crystal; space group; system; theory; remark; result
V₆GaNi intermetallic; Pm-3; -; PBEsol; -; "DOS within ~0.4 eV of E_F 1.337 states/eV per atom; spin polarisation in the vicinity of the Fermi level 3.84 %; largest atomic spin magnetic moment 0.159 Bohr magnetons"
hafnium copper gallium carbide (Hf₄CuGaC₂); P-6m2; -; mBEEF; -; DOS within ~0.4 eV of E_F 0.468 states/eV per atom
tantalum vanadium silicide (TaVSi); Pnma; -; LDA; -; DOS within ~0.4 eV of E_F 0.457 states/eV per atom
calcium platinum phosphide (CaPt₃P); I4mm; neutral vacant P site (VP), 25 atoms/cell; PBEsol; -; DOS within ~0.4 eV of E_F 0.380 states/eV per atom
Cu₆ZnGa intermetallic; P-6m2; neutral vacant Cu site (VCu) (site 2 of 2), 24 atoms/cell; PBEsol; -; DOS within ~0.4 eV of E_F 0.285 states/eV per atom
Ca₂Pt₃InGa₄ intermetallic; P-4m2; neutral vacant Ga site (VGa) (site 3 of 3), 30 atoms/cell; PBEsol; -; DOS within ~0.4 eV of E_F 0.454 states/eV per atom
CrIr₃ intermetallic; Pm-3m; Cr-site Ru (RuCr), 1 in every 8 substituted; BEEF-vdW; -; "DOS within ~0.4 eV of E_F 0.824 states/eV per atom; spin polarisation in the vicinity of the Fermi level 27.91 %; largest atomic spin magnetic moment 1.944 Bohr magnetons"
HfPd₅Cu₂ intermetallic; C2/m; neutral vacant Pd site (VPd) (next to 4 Cu, 2 Hf and 6 Pd), 32 atoms/cell; HSE06; -; DOS within ~0.4 eV of E_F 0.221 states/eV per atom
UV2O6; P-31m; Nb substituting for V, 25% Nb; MVS; doubtful; "DOS within ~0.4 eV of E_F 0.726 states/eV per atom; spin polarisation in the vicinity of the Fermi level 24.26 %; net spin magnetization integrated over the cell 0.862 Bohr magnetons; largest atomic spin magnetic moment 1.592 Bohr magnetons"
calcium lanthanum silver silicide (CaLaAgSi₃); Fmmm; Si-site Al (AlSi) (site 1 of 2), 1 in every 12 substituted; BEEF-vdW; -; DOS within ~0.4 eV of E_F 0.374 states/eV per atom
ordered Hf₀.₅Ti₀.₅NiSi₄; P1; neutral vacant Ni site (VNi) (5-fold site), 36 atoms/cell; r2SCAN+rVV10; -; DOS within ~0.4 eV of E_F 0.363 states/eV per atom
Fe₄Pt₄Ni₅ intermetallic; P-1; neutral Ni-on-Fe antisite (NiFe), 26 atoms/cell; r²SCAN; -; "DOS within ~0.4 eV of E_F 0.635 states/eV per atom; spin polarisation in the vicinity of the Fermi level -56.55 %; net spin magnetization integrated over the cell 33.51 Bohr magnetons; largest atomic spin magnetic moment 3.323 Bohr magnetons"
cobalt nickel germanide (CoNi₁₃Ge₂); P-6m2; -; r2SCAN+rVV10; -; "DOS within ~0.4 eV of E_F 1.024 states/eV per atom; spin polarisation in the vicinity of the Fermi level -62.19 %; largest atomic spin magnetic moment 2.120 Bohr magnetons"
TaCo₂Al intermetallic; Fm-3m; Co-site Zn (ZnCo), 1 in every 16 substituted; r2SCAN+rVV10; doubtful: the average over energy may be far from the value at the Fermi level itself, and can even change the other way; "DOS within ~0.4 eV of E_F 0.227 states/eV per atom; spin polarisation in the vicinity of the Fermi level 59.04 %"
lanthanum tantalum iridium silicide (La₂TaIr₃Si₄); P-4m2; -; MS1; -; DOS within ~0.4 eV of E_F 0.563 states/eV per atom
Mn₃Pt₅ intermetallic; P2/m; neutral H interstitial (Hᵢ), 32 atoms/cell; r²SCAN; -; "DOS within ~0.4 eV of E_F 0.468 states/eV per atom; net spin magnetization integrated over the cell 0.031 Bohr magnetons; largest atomic spin magnetic moment 4.144 Bohr magnetons"
Hf₂TaIr intermetallic; P4/mmm; Ir-site Ni (NiIr), 1 in every 8 substituted; PBEsol; -; DOS within ~0.4 eV of E_F 0.844 states/eV per atom
Ca₃Ga₄Al₂ intermetallic; C2/m; neutral vacant Ga site (VGa) (4-fold site), 27 atoms/cell; PBEsol; -; DOS within ~0.4 eV of E_F 0.390 states/eV per atom
TaSn₃Te₆Se₂; Pm; -; r2SCAN+rVV10; -; DOS within ~0.4 eV of E_F 0.374 states/eV per atom
titanium gallium carbide (Ti₈GaC₄); C2/m; Ti-site Ta (TaTi) (site 2 of 2), 1 in every 16 substituted; HSEsol+SOC; -; DOS within ~0.4 eV of E_F 0.395 states/eV per atom
SrYZn₂Ga₂ intermetallic; P-3m1; neutral Ga-on-Y antisite (GaY), 24 atoms/cell; r²SCAN; -; DOS within ~0.4 eV of E_F 0.410 states/eV per atom
copper silver lead telluride (CuAgPbTe₃); P1; -; r²SCAN; -; "DOS within ~0.4 eV of E_F 0.474 states/eV per atom; alloy formation enthalpy from the Imm2 parent compounds Cu₂PbTe₃ and Ag₂PbTe₃ -0.238 meV atom⁻¹"
In₆GaBi intermetallic; P4/mmm; In-site Pb (PbIn) (next to 4 Ga and 8 In), 1 in every 24 substituted; r2SCAN+SOC; -; DOS within ~0.4 eV of E_F 0.459 states/eV per atom
2H-NbS2; P63/mmc; -; rMS-RPBEl; -; DOS within ~0.4 eV of E_F 0.694 states/eV per atom
La₂Pd₂Cu intermetallic; Immm; neutral vacant Cu site (VCu), 40 atoms/cell; HSE06; -; DOS within ~0.4 eV of E_F 0.595 states/eV per atom
palladium nickel germanide (PdNiGe); P4/nmm; Pd-site Mo (MoPd), x_Mo = 25%; MGGAC; -; DOS within ~0.4 eV of E_F 0.596 states/eV per atom
barium hafnium zirconium phosphide (Ba₃HfZr₂P₆); C2/m; -; rev-vdW-DF2; -; DOS within ~0.4 eV of E_F 0.220 states/eV per atom
Mg3ZnGa4; P-1; -; HSE06; -; DOS within ~0.4 eV of E_F 0.301 states/eV per atom
iron aluminum silicide (Fe₄AlSi₃); P4/mmm; -; HISS; -; DOS within ~0.4 eV of E_F 0.141 states/eV per atom
zirconium tin oxide (Zr₆Sn₂O); P4/mnc; -; r2SCAN+SOC; -; DOS within ~0.4 eV of E_F 0.638 states/eV per atom
Y₃Zn₄Al₇ intermetallic; P-1; neutral vacant Zn site (VZn) (9-fold site), 28 atoms/cell; r²SCAN; -; DOS within ~0.4 eV of E_F 0.372 states/eV per atom
Pt2Ni12Si7; P-6; Co substituting for Ni (site 4 of 4), 8.33% Co; SOGGA; -; "DOS within ~0.4 eV of E_F 0.512 states/eV per atom; spin polarisation in the vicinity of the Fermi level -4.04 %; net spin magnetization integrated over the cell 0.479 Bohr magnetons; largest atomic spin magnetic moment 0.532 Bohr magnetons"